Simulation summary

| crystal | space group | system | theory | remark | result | experimental value |
|---|---|---|---|---|---|---|
| CdI2-type SiS2 | P-3m1 | - | r²SCAN+rVV10 | - | length of lattice vector a 3.280 angstrom; unit-cell edge length c 5.876 angstrom; mass per unit volume 2.797 g/cm^3; mean NN distance 2.304 angstrom; d_min(S–first shell) 2.304 angstrom; distance from S to its farthest first-shell neighbor 2.304 angstrom | SiS2 (orthorhombic, Ibam): density 2.02 g/cm³ |
| Bi₂Li₅K | P3m1 | - | HSE06 | - | heat of formation -0.57 eV atom⁻¹ | - |
| Nb₃Ta₂N₅ | P6̄m2 | - | GGA-PBEsol | without LO-TO splitting | highest optical phonon frequency at Γ 626 1/cm | - |
| TiOs2Pb | Fm-3m | - | HISS | without LO-TO splitting | highest optical phonon frequency at Γ 227 1/cm | - |
| MoVF₆ | R3̄ | uniaxial strain ∥ [112̄0]: +0.75% | MACE-MPA-0 (machine-learned potential) | - | V/N 14.4 Å³/atom | - |
| NbNiPd | I4mm | - | GGA-PBEsol | - | calculated electronic band gap 0.00 eV | - |
| GaAl₃InCuS₈ | R3m | - | GGA-PBEsol | - | V/N 18.3 Å³/atom | - |
| GaBAs2 | R3m | - | HSE06 | - | calculated minimum direct band gap 1.138 eV | - |
| Ta₅C₂Ge₂Sn | R3m | - | GGA-PBEsol | - | heat of formation 0.26 eV atom⁻¹ | - |
| Hf₄Te₃Se | C2 | - | PET-OMat-S (machine-learned potential) | - | heat of formation -0.73 eV atom⁻¹ | - |
| Ga₃B₂As₄Sb | R3m | - | GGA-PBEsol | - | V/N 19.8 Å³/atom | - |
| AlGaNP | P3m1 | uniaxial strain ∥ [0001]: +1.5% | r²SCAN | - | wavenumber of the lowest-lying optical phonon at the Brillouin zone centre (negative if imaginary) 121.5 1/cm | - |
| Hf₂PS₂ | R3̄m | - | rVV10 | - | average DOS within approximately ±0.2 eV of the Fermi level 0.336 states/eV per atom; polycrystalline shear modulus in the Voigt-Reuss-Hill approximation 31.20 GPa; VRH Young's modulus 78.39 GPa; C11 158.2 GPa; C12 40.30 GPa; C13 20.05 GPa | - |
| GaAgSc | P6̄m2 | uniaxial strain ∥ [11̄00]: +0.75% | rSCAN | - | average DOS within approximately ±0.2 eV of the Fermi level 0.686 states/eV per atom; average vF 4.381 10⁵ m/s; strain energy per atom 0.529 meV per atom; stress along the uniaxial loading direction (positive for tension) 1.250 GPa | - |
| BaLaNi2Bi2 | P-3m1 | - | WC | - | average DOS within approximately ±0.2 eV of the Fermi level 0.788 states/eV per atom | - |
| Pb₃Ge₅ | Amm2 | - | mBEEF | doubtful: it includes the strain energy of another functional's geometry | heat of formation 0.21 eV atom⁻¹ | - |
| AlGaIn₃P₅ | Cm | - | LDA | - | V/N 22.7 Å³/atom | - |
| ZnSiAs₂ | R3m | -1% (112̄0) biaxial strain | SG4 | - | V/N 21.3 Å³/atom | - |
| zinc-blende AlAs | F-43m | -3% uniaxial strain along [110] | GGA-PBEsol | - | static relative permittivity 11.5 | unstrained AlAs (zincblende, F-43m): static permittivity 10.1 (298 K) |
| Ba2AgP | R3m | - | GGA-PBEsol | - | wavenumber of the lowest-lying optical phonon at the Brillouin zone centre (negative if imaginary) 57.64 1/cm | - |
| In3PSb2 | Pmm2 | - | PET-OMat-S (machine-learned potential) | - | Debye temperature ΘD from the average sound velocity 210.9 K | - |
| PdAg₂S₂ | Cmc2₁ | - | r²SCAN+rVV10 | - | hole effective mass mh* harmonically averaged over directions 0.716 m_0 | - |
| CuIr₂Ba | R3m | -3.6% (0001) biaxial strain, out-of-plane dimension fixed | r²SCAN | - | mean NN distance 2.628 angstrom; d_min(Ir–first shell) 2.432 angstrom; distance from Ir to its farthest first-shell neighbor 2.547 angstrom | - |
| Ga₂VTi₃N₂ | P3m1 | - | r²SCAN+SOC | - | heat of formation -1.21 eV atom⁻¹ | - |